Simulation summary

Formula & Space group & System & Theory & Result \\
\hline
TiSi$_{2}$O$_{6}$ & #21 & in the SnSi$_{2}$O$_{6}$ lattice & DFT (PBE) & calculated smallest valence-to-conduction band gap at the same k-point 3.989 eV \\
YAlGa2N4 & I-4 & +1.6% uniaxial strain along [001], other dimensions held & HSE06@PBE & calculated E$_{gap}$ 3.12 eV \\